OH/TiC(100), clean surface, molecular adsorption, coverage 0.82 nm⁻² by RPBE (remark: at best metastable, as a reacted form is lower in r2SCAN+rVV10) → shortest O-Ti bond length between adsorbate and surface 1.88 Å
α-cristobalite SiO2(101) with 4.9 single silanols per nm², band of the Si-O stretch of OH bonded to Si (mixed with the bend of OH bonded to Si; motion of the slab's own bonds; the higher in wavenumber of 2 such; one mode per cell) at the reacting site before the step O-SiMe3* + SiH2(NEt2)2 → O-SiH2(NEt2)* + SiMe3(NEt2) (earlier: SiMe3(NMe2) binds at O-H and loses NMe2 as HNMe2), 1.6 nm² cell by PBEsol (remark: not checked against measurements; rough, from few k-points) → IIR per cell (in-plane, x + y) 39 km/mol
freestanding ZrO2 membrane with (111) faces and 6 cation layers, derived from the polar oIII polymorph (Pca2_1), P along c, +P face capped with 1 OH⁻ and −P face with 1 H⁺, 2 Y substituting Zr plus 1 O vacancy per 46 Å² cell, dopants at the film center by r2SCAN+rVV10 (remark: not checked against measurements) → energy of solution of cubic bixbyite Y2O3 with formation of monoclinic ZrO2 0.237 eV per Y
a-InZnO (In:Zn = 1:1), Zn atom (bonded to 4 O; 3.69 Å from the defect) at an O vacancy (charge 0; the missing O was bonded to 1 In and 2 Zn; nearest metals In at 1.2 Å, Zn at 1.8 Å, Zn at 1.8 Å, In at 3.4 Å and Zn at 3.5 Å) by HSE06 on r2SCAN geometries (remark: such values missed their lab check; a learned potential made the glass) → ⁶⁷Zn NQCC (C_Q) 17.7 MHz
elementary step O2* → 2O* on Rh(211) in the presence of 2.8 CH2CHCH2* per nm², 1.07 nm² of surface per periodic cell by harmonic transition-state theory on r2SCAN+rVV10//rev-vdW-DF2 (remark: the same calculation in rev-vdW-DF2 missed its lab check on clean surfaces' barriers; the layer rearranges into a higher form than its reference, and a lower one may exist; the slab's lower magnetic state isn't used) → common logarithm of the rate constant of the back reaction in s⁻¹ per site, at 300 °C and unit coverages -9.3
the reaction AlH2(iPr-amd)* → AlH(iPr-amd)* + H* on Al-terminated NiAl(100), iPr-amd: N,N'-diisopropylacetamidinate by harmonic transition-state theory on rev-vdW-DF2 (remark: this method missed its lab check on barriers; the barrier may be far too high, as the path may not begin at the reactant's lowest pose) → log10 of the rate constant of the forward reaction in s⁻¹ at 200 °C 7.7, log10 of the rate constant of the forward reaction in s⁻¹ at 300 °C 8.7, log10 of the rate constant of the forward reaction in s⁻¹ at 400 °C 9.4, common logarithm of the rate constant of the back reaction in s⁻¹ per site, at 300 °C and unit coverages 7.0, common logarithm of the reaction probability per molecule striking the surface from the gas at 300 °C 0.0
gas-phase dissociative ionization e⁻ + CrCp(CO)(NO) → CrCp(NO)⁺ + CO + 2 e⁻ by B2GP-PLYP-D3(BJ)//ωB97X-D3(BJ) (remark: not checked against measurements; a ground state's spin is unsure) → 0 K thermochemical threshold energy 7.94 eV
amorphous In-Ga-Zn oxide (In:Ga:Zn = 1:3:2), O atom (bonded to 1 In, 1 Ga and 1 Zn; 3.19 Å from the defect) at an O vacancy holding one H (charge -1; as H on metal; the missing O was bonded to 2 In, 1 Ga and 1 Zn; nearest metals Ga at 2.1 Å, In at 2.2 Å, Zn at 2.2 Å, In at 2.4 Å and Zn at 3.2 Å) by LAK on r2SCAN geometries (remark: such values missed their lab check; a learned potential made the glass; it may ionize in a larger cell; metals trap two of the electrons, and in HSE06 such forms are almost never as stable as charge +1) → C_Q(¹⁷O) 3.78 MHz
gaseous MoO(acac)2, name: bis(acetylacetonato)oxomolybdenum by G0W0@ωB97X-D3(BJ)//ωB97X-D3(BJ) (remark: not checked against measurements) → ionization energy of occupied level 31, counted from the highest, degenerate levels grouped 26.7 eV, ionization energy of occupied level 32, counted from the highest, degenerate levels grouped 31.4 eV
m-ZrO2, Ni dopant on a Zr site, charge +2, spin 1, about C1 symmetry, nucleus: O with 3 Zr at 2.15 to 2.23 Å, 2.57 Å from the atom with the most spin by HSE06 (remark: a lower, rearranged state exists) → ¹⁷O principal hyperfine coupling constant (smallest in magnitude) 35.7 MHz, intermediate-magnitude principal value of the ¹⁷O hyperfine tensor 36.2 MHz, largest-magnitude principal value of the ¹⁷O hyperfine tensor -148 MHz, A_iso^core(¹⁷O) 52.5 MHz
amorphous In-Ga-Zn oxide (In:Ga:Zn = 1:1:4), O atom (bonded to 2 In and 2 Zn; 3.86 Å from the defect) at interstitial H (charge +1; as a hydroxyl; nearest metals Zn at 2.4 Å, Ga at 2.4 Å, Zn at 2.6 Å, In at 2.7 Å and Ga at 3.3 Å) by HSE06 on r2SCAN geometries (remark: such values missed their lab check; a learned potential made the glass; includes a lasting rearrangement of the glass) → C_Q(¹⁷O) -1.76 MHz
Cl⁻-mediated splitting of In(OH)2(H2O)-OIn(OH)2(H2O) (In2O3 model cluster) at its In–O bond under aqueous conditions, pathway with the entering group first bound to the metal, at 1 M etchant with 3 more explicit waters by ωB97M-V/SMD//B3LYP-D4 (remark: this method missed its lab check; includes the metal's uptake of water; the metal may hold too few waters; forms with a further bridge, which can be much lower, were left out) → electronic complexation energy (reactant complex minus separated reactants) -112.3 kJ mol⁻¹, electronic energy change from the separated reactants to the first transition state (forming the In-Cl bond) -104.4 kJ mol⁻¹, ΔE(TS2, In–O cleavage) relative to separated reactants -92.4 kJ mol⁻¹
a-GaZnO (Ga:Zn = 1:1), O atom (neighbours Ga at 1.81 Å (which has 4 O), Ga at 1.82 Å (4 O), Zn at 2.03 Å (5 O)), no defects, quench #5, broadening = 1 eV, energy calibrated to expt. ZnO peak by r2SCAN with a full core hole (remark: such values missed their lab check; a learned potential made the glass) → O K-edge absorption onset at a cross section of 0.25 Mb 532.78 eV, absorption-weighted mean photon energy ⟨E⟩ at the O K edge from 528 to 548 eV 538.98 eV, E_peak of the O K-edge absorption (single peak) 536.5 eV
ZnO (P63mc) with Mo on 1.39% of the Zn sites (5.9×10²⁰ cm⁻³), periodic array of neutral dopants, at the undoped r2SCAN lattice, site symmetry 3m, no spin-orbit coupling by LAK on r2SCAN geometries (remark: not checked against measurements) → ΔE_VBM (doped − undoped, lowest sublevel, maj. spin) -0.298 eV, spectral weight of the lowest component of the split valence band maximum in the majority-spin channel 16 %, ΔE on doping, 2nd-lowest split VBM level (majority spin) 0.050 eV, spectral weight of the second-lowest VBM-derived level (majority spin) 74 %
HCHO adsorbed on Ru(0001) precovered with 2.9 CH2CHCH2 per nm², 1.02 nm² cell by rev-vdW-DF2 → Bader charge on the adsorbate (net) -0.67 e, work function change upon adsorption, ΔΦ 0.05 eV, ω_max of the adsorbate (harmonic) 2854 cm⁻¹
solid Hf(C9H16NO2)2(NEt2)2 (C9H16NO2 has SMILES COCCCN=C(C)C=C(C)[O-]), molecular crystal, space group C2/c, 2 formula units per primitive cell, hypothetical packing copied from the Zr analogue by r2SCAN+rVV10//rev-vdW-DF2 (remark: the same calculation in rev-vdW-DF2 missed its lab check on differences between like compounds) → sublimation energy at 0 K without ZPE 169.9 kJ mol⁻¹, sublimation enthalpy at 298 K, estimated as the static lattice energy magnitude minus 2RT 164.9 kJ mol⁻¹
4-layer GaS with AbbA CaaC AbbA BccB stacking, site letters run upward through the stack, cations lowercase and anions uppercase by LDA (remark: not checked against measurements) → separation of the closest atomic planes of layers 1 and 2 (numbered bottom to top) 3.016 Å, separation of the closest atomic planes of layers 2 and 3 (numbered bottom to top) 3.013 Å, separation of the closest atomic planes of layers 3 and 4 (numbered bottom to top) 3.016 Å
amorphous In-Ga-Zn oxide (In:Ga:Zn = 1:1:2), O atom (bonded to 1 In, 1 Ga and 1 Zn; 3.13 Å from the defect) at an O vacancy (charge 0; the missing O was bonded to 1 In and 2 Zn; nearest metals Zn at 1.6 Å, Zn at 1.6 Å, In at 2.1 Å, Zn at 2.8 Å and In at 3.0 Å) by HSE06 on r2SCAN geometries (remark: such values missed their lab check; a learned potential made the glass) → C_Q(¹⁷O) -5.37 MHz
ZrHfO4 (Pc), C dopant on an O site paired with a Ga dopant on a Hf site, polar orthorhombic phase, Hf and Zr in alternate (001) planes, charge +3, on the O site with 2 Zr at 2.04 to 2.16 Å and 1 Hf at 2.13 Å, atom: O with 1 C at 1.43 Å, 1 Zr at 2.14 Å and 1 Hf at 2.26 Å, 1.4 Å from the defect by r2SCAN → O Bader charge q (ground state) -1.28 e, defect-induced change in the Bader charge on oxygen 0.06 e
the aqueous cleavage of the Si-C bond of SiF3-CH2CH2SiH3 (a cluster model of SiC or SiCO) by HF2⁻, 3 further explicit waters, etchant at 1 mol/L, associative path by LC-ωPBE-D3(BJ)/SMD//B3LYP-D4 (remark: this method missed its lab check; the change with temperature is unreliable; B3LYP-D4 and ωB97M-V disagree, so the saddle may be misplaced) → log₁₀(k_TST/s⁻¹) per bond (80 °C, [etchant] = 1 M) -6.0
diamond cubic Si (Fd-3m), Bi-vacancy complex, charge +1, spin 1, about Cs symmetry, nucleus: Si with 3 Si at 2.34 to 2.37 Å and 1 Bi at 2.77 Å, 4.52 Å from the atom with the most spin by HSE06 (remark: the ground state is unsure; rough, as it's sensitive to the k-mesh; the isotropic part lacks core polarization) → smallest-magnitude principal value of the ²⁹Si hyperfine tensor -1.57 MHz, ²⁹Si hyperfine parameter A2 (principal values ordered by magnitude) -2.41 MHz, ²⁹Si A-tensor eigenvalue of greatest magnitude -6.88 MHz
bare W(110), intact adsorbed AlEt3, coverage 0.88 per nm² by r2SCAN on r2SCAN+rVV10 geometries (remark: at best metastable, as a reacted form is lower) → work function of the adsorbate-covered surface 3.92 eV
TiSi2 (Cmcm), neutral Ti vacancy defect, chemical potentials bounded by the elemental phases or spontaneous vacancy formation, competing compounds not considered by r2SCAN (remark: not checked against measurements) → E_f (Ti-rich) 2.69 eV, E_f (Si-rich) 1.27 eV
4H-SiC (P6_3mc), C antisite on the Si site paired with a Ga dopant on a Si site, 4H polytype, charge 0, spin 1/2, on the hexagonal site of Si and the quasi-cubic site of Si, about Cs symmetry, nucleus: C with 4 C at 1.59 to 1.68 Å, part of the defect, 1.59 Å from the atom with the most spin by HSE06 → A(¹³C) principal value (smallest in magnitude) -15.7 MHz, middle principal component of the carbon-13 HFC tensor (ordered by magnitude) -18.0 MHz, ¹³C hyperfine tensor eigenvalue with the largest absolute value -18.9 MHz, part of the ¹³C hyperfine constant a_iso due to core-electron spin polarization 1.15 MHz